* Cs$_{2}$CuInBr$_{6}$ (I4/mmm, No. 139), +1.5% biaxial strain in the (110) plane: PET-OMat-S (machine-learned potential) energy relative to the unstrained cell 1.305 meV/atom, mean in-plane stress, positive in tension 0.377 GPa
* Cs$_{2}$CdSe$_{2}$O$_{6}$ (R$\bar{3}$m, No. 166), -0.75% biaxial strain in the (10-10) plane: PET-OMat-S (machine-learned potential) energy relative to the unstrained cell 0.420 meV/atom, mean in-plane stress, positive in tension -0.454 GPa
* NiAgCu$_{2}$ (P2, No. 3), +1.5% biaxial strain in the (001) plane: SevenNet-0 (machine-learned potential) energy relative to the unstrained cell 3.673 meV/atom, mean in-plane stress, positive in tension 2.849 GPa
* KCuH$_{3}$ (I4/mcm, No. 140), -2.4% uniaxial strain along [110]: r2SCAN (remark: doubtful: the cells may differ in a second way, such as a distortion that only some of them made, so their differences needn't come from the stated change) energy relative to the unstrained cell -2.366 meV/atom, uniaxial stress, positive in tension 0.419 GPa
* SnWO$_{5}$ (Pm, No. 6), +3.6% uniaxial strain along [001], other dimensions held: PBE energy relative to the unstrained cell 7.385 meV/atom, uniaxial stress, positive in tension 4.377 GPa
* SrTiO$_{3}$ (P6$_{3}$/mmc, No. 194), +2% uniaxial strain along [1-100]: rigid-ion Morse (force field) energy relative to the unstrained cell 3.133 meV/atom, uniaxial stress, positive in tension 3.983 GPa
* CaSO$_{4}$ (F$\bar{4}$3m, No. 216), +0.5% uniaxial strain along [001]: PBE energy relative to the unstrained cell 0.022 meV/atom, uniaxial stress, positive in tension 0.052 GPa
* Cs3BrI2 (I4/mmm), -2.25% biaxial strain in the (001) plane: SevenNet-l3i5 (machine-learned potential) energy relative to the unstrained cell 4.019 meV/atom, mean in-plane stress, positive in tension -0.535 GPa
* WMoS$_{3}$Te (P3m1, No. 156), -4.5% biaxial strain in the (0001) plane: LDA energy relative to the unstrained cell 72.00 meV/atom, mean in-plane stress, positive in tension -14.69 GPa
* ordered In$_{0.4}$Ga$_{0.6}$As (C2, No. 5), -1.2% uniaxial strain along [100]: SevenNet-l3i5 (machine-learned potential) energy relative to the unstrained cell 0.768 meV/atom, uniaxial stress, positive in tension -0.780 GPa
* Cd2InVO6 (C2/m), +2% uniaxial strain along [001]: PBEsol energy relative to the unstrained cell 3.277 meV/atom, uniaxial stress, positive in tension 4.619 GPa
* LaPt$_{5}$ (P6/mmm, No. 191), +1.6% uniaxial strain along [1-100]: optB88-vdW energy relative to the unstrained cell 2.682 meV/atom, uniaxial stress, positive in tension 2.709 GPa
* HfZr$_{2}$TiSi$_{4}$ (Pm, No. 6), +0.8% biaxial strain in the (100) plane: MACE-MPA-0 (machine-learned potential) energy relative to the unstrained cell 2.298 meV/atom, mean in-plane stress, positive in tension 2.678 GPa
* BaSrTi$_{2}$O$_{6}$ (Cm, No. 8), -1.6% biaxial strain in the (010) plane: MACE-MPA-0 (machine-learned potential) energy relative to the unstrained cell 5.624 meV/atom, mean in-plane stress, positive in tension -4.545 GPa
* tetragonal CsAuI3 (I4/mmm), +2.4% biaxial strain in the (100) plane: PBE energy relative to the unstrained cell 1.911 meV/atom, mean in-plane stress, positive in tension 0.279 GPa
* CrTi$_{5}$ZrN$_{7}$ (I4mm, No. 107), +1.2% shear strain between [001] and [100]: MACE-MPA-0 (machine-learned potential) energy relative to the unstrained cell 0.414 meV/atom, shear stress 1.110 GPa
* ordered W$_{0.5}$Mo$_{0.5}$Se$_{2}$, 2D slab, +3% biaxial strain in its plane: PBEsol energy relative to the unstrained cell 23.60 meV/atom, mean in-plane stress, positive in tension 3.927 N/m
* Bi$_{3}$SbTe$_{6}$, 2D slab, +3% biaxial strain in its plane: MACE-MPA-0+D3(BJ) (machine-learned potential) energy relative to the unstrained cell 11.81 meV/atom, mean in-plane stress, positive in tension 1.802 N/m
* monoclinic NaOH, +2% biaxial strain in the (001) plane: PBE energy relative to the unstrained cell 2.424 meV/atom, mean in-plane stress, positive in tension 1.716 GPa
* ordered Mg$_{0.4}$Zn$_{0.6}$O (R3m, No. 160), -2.4% biaxial strain in the (0001) plane, other dimensions held: rigid-ion Morse (force field) energy relative to the unstrained cell 14.38 meV/atom, mean in-plane stress, positive in tension -8.576 GPa
* WNbTe4, free-standing 2D crystal, in-plane εxx = εyy = +4%: CHGNet 0.3.0 (machine-learned potential) energy relative to the unstrained cell -8.680 meV/atom, mean in-plane stress, positive in tension 0.372 N/m
* Li$_{3}$In (Fm$\bar{3}$m, No. 225), -1.5% uniaxial strain along [110]: SevenNet-0 (machine-learned potential) energy relative to the unstrained cell -0.163 meV/atom, uniaxial stress, positive in tension 0.368 GPa
* BPS4 (I222), +2.4% biaxial strain in the (001) plane: rev-vdW-DF2 energy relative to the unstrained cell 6.212 meV/atom, mean in-plane stress, positive in tension 2.014 GPa
* 4H-SiC (P6$_{3}$mc, No. 186), +0.8% uniaxial strain along [1-100]: CHGNet 0.3.0 (machine-learned potential) energy relative to the unstrained cell 0.320 meV/atom, uniaxial stress, positive in tension 1.154 GPa